compound & symmetry & case & experiment & theory & remark & result \\
\hline
TaVSe$_{5}$ & Pm, #6 & - & - & r2SCAN meta-GGA & doubtful: it includes the strain energy of another functional's geometry & formation enthalpy -0.51 eV atom⁻¹ \\
ZrTa$_{2}$MoSi$_{8}$ & C222, #21 & - & - & PET-OMAD-S (machine-learned potential) & - & bulk modulus B 166 GPa \\
Cd$_{2}$SSe & C2/m, #12 & lattice parameters set to Mn$_{2}$SSe values & - & DFT (PBEsol) & - & ⟨d$_{NN}$⟩ 2.560 Å; mean distance between the cadmium site and the 6 closest atoms 2.581 Å \\
Mo$_{2}$SSe$_{2}$Te & Cm, #8 & uniaxial strain ∥ [001]: +2.4%, transverse dimensions constant & - & PBE+D3(BJ) & - & conduction-band effective mass 0.64 m_e \\
PtPd$_{2}$NiSi$_{2}$ & P3m1, #156 & - & - & PET-OMat-S (machine-learned potential) & - & average volume per atom 14.6 Å³/atom \\
Ca$_{3}$O$_{2}$Se & P-3m1, #164 & - & - & SevenNet-0 (machine-learned potential) & - & shear modulus (VRH average) 37.75 GPa; E$_{VRH}$ 95.37 GPa; single-crystal elastic constant C11 113.4 GPa; single-crystal elastic constant C12 56.62 GPa; single-crystal elastic constant C13 35.60 GPa; single-crystal elastic constant C33 121.8 GPa \\
GaAlP2 & P-4m2 & +3% uniaxial strain along [100] & - & rev-vdW-DF2 & - & average volume per atom 21.1 Å³/atom \\
Co3Cu5 & P2/m & - & - & EAM (force field) & - & lowest optical phonon frequency at Γ (imaginary shown as negative) 84.14 cm⁻¹ \\
GaAlSb$_{2}$ & P-4m2, #115 & - & - & optB88-vdW & - & polycrystalline shear wave velocity 2.502 km/s; Debye temperature from elastic constants 265.0 K \\
InNbP2I2 & P2/m & - & - & vdW-DF-C09 & - & formation enthalpy -0.25 eV atom⁻¹ \\
GaAl$_{4}$P$_{3}$As$_{2}$ & Imm2, #44 & +1% biaxial strain parallel to (001) & - & GFN1-xTB (tight binding) & - & average volume per atom 21.9 Å³/atom \\
NaLiBi$_{2}$O$_{6}$ & R3, #146 & - & - & DFT-LDA & - & conduction-band effective mass 0.47 m_e \\
AgSbTi$_{2}$O$_{6}$ & R3, #146 & - & - & DFT (PBE) & - & formation enthalpy -2.14 eV atom⁻¹ \\
monoclinic Al$_{2}$GaInO$_{6}$ & Cm & +0.5% (001) biaxial strain & - & DFT (PBE) & - & a-axis length 12.56 Å; b lattice parameter 3.099 Å; lattice constant c 5.945 Å; D$_{calc}$ 4.943 g cm⁻³; ⟨d$_{NN}$⟩ 1.874 Å; shortest center-to-vertex distance in the Ga coordination polyhedron 1.936 Å \\
GeHf$_{3}$O$_{8}$ & Cmmm, #65 & - & - & HSE06@PBE & - & calculated smallest direct gap 4.128 eV \\
wurtzite MgO & P6$_{3}$mc, #186 & - & - & DFT-LDA & doubtful: it includes the strain energy of another functional's geometry & energy relative to the rock-salt phase 141.7 meV atom⁻¹ \\
Cs$_{3}$ZnCl$_{5}$ & I4/mcm, #140 & uniaxial [100] strain of +1.5% & - & SevenNet-l3i5 (machine-learned potential) & - & ΔE vs. the undeformed cell 0.267 meV atom⁻¹; uniaxial tensile stress (negative in compression) 0.151 GPa \\
SrMn$_{3}$Ir$_{4}$O$_{12}$ & Im-3, #204 & - & - & r2SCAN meta-GGA & - & magnetic moment per atom 0.55 μ_B/atom \\
ErAuAl & F-43m, #216 & - & - & MACE-MPA-0 (machine-learned potential) & - & bulk modulus B 68 GPa \\
TaNbO5 & P1 & - & - & DFT (PBEsol) & doubtful: the cell's symmetry or starting geometry may have kept it from a lower structure & average volume per atom 13.8 Å³/atom \\
Na$_{3}$HF$_{2}$ & C2/m, #12 & uniaxial [100] strain of +0.8% & - & PET-OMAD-S (machine-learned potential) & - & ΔE vs. the undeformed cell 0.171 meV atom⁻¹; uniaxial tensile stress (negative in compression) 0.528 GPa \\
SnGe & I-4m2, #119 & - & - & DFT-LDA & - & formation enthalpy 0.19 eV atom⁻¹ \\
TaNbP$_{2}$ & Pmma, #51 & - & - & DFT (PBEsol) & - & D(E) averaged from about 0.2 eV below to about 0.2 eV above E$_{F}$ 0.581 states/eV per atom; shear modulus (VRH average) 67.87 GPa; E$_{VRH}$ 182.3 GPa; Hill-averaged Poisson ratio 0.343; speed of sound (longitudinal, polycrystalline) 5.663 km/s; polycrystalline shear wave velocity 2.767 km/s \\
antifluorite Mg$_{2}$Si & - & - & density = 1.94 g/cm³ (cubic, 298 K), a = 6.39 Å (fluorite, X-ray powder diffraction) & r2SCAN meta-GGA & - & D$_{calc}$ 2.011 g cm⁻³; ⟨d$_{NN}$⟩ 2.740 Å; a-axis length 6.328 Å; mean distance between the silicon site and the 8 closest atoms 2.740 Å \\
wurtzite GaAs & - & +2% biaxial strain parallel to (10-10) & - & DFT (PBEsol) & - & ΔE vs. the undeformed cell 8.215 meV atom⁻¹; average in-plane stress (tensile positive) 2.820 GPa \\
CuAl$_{7}$ & C2/m, #12 & 6 GPa & - & DFT (PBE) & - & D(E) averaged from about 0.2 eV below to about 0.2 eV above E$_{F}$ 0.360 states/eV per atom \\
Ba$_{2}$Si$_{3}$Ge & Imm2, #44 & uniaxial [010] strain of +1.5% & - & PET-OMat-S (machine-learned potential) & - & average volume per atom 26.7 Å³/atom \\
SnSSe & P6$_{3}$mc, #186 & +0.75% biaxial strain parallel to (0001) & - & PBE+D3 & - & ΔE vs. the undeformed cell 1.090 meV atom⁻¹; average in-plane stress (tensile positive) 0.915 GPa \\
Ni6SiTe2 & I4mm & - & - & PET-OMat-S (machine-learned potential) & without LO-TO splitting & ω$_{max}$(Γ) 314 cm⁻¹ \\
Sn$_{3}$V$_{2}$O$_{8}$ & - & nanosheet, biaxial strain ε$_{∥}$ = +1.2% & - & r2SCAN+rVV10 & - & ionization energy 5.91 eV \\
KBiTi2O6 & Amm2 & - & - & DFT (PBE) & - & formation enthalpy -2.45 eV atom⁻¹ \\
LiOH & P4/nmm, #129 & uniaxial [110] strain of -0.8% & - & PBE+D3(BJ) & - & calculated smallest direct gap 4.374 eV \\